Computed values

Task: estimate the LAK ΔSCF on r2SCAN geometries result for a Ti atom (bonded to 5 N at 2.06 to 2.12 Å; 2.2 Å from the defect's centre; 2.1 Å into the electrode from the electrode's outer plane) at an N vacancy (4.2 Å into the electrode from the electrode's outer plane) in a stack of TiN(001)–monoclinic HfO2(010)–TiN(001) sandwich structure (remark: atoms' shifts narrowly missed their lab check; one small model of the interface; the stack has a lower, rebuilt form).
Answer: Ti 2p core-level shift (CLS) referenced to the same atom in the defect-free cell -0.17 eV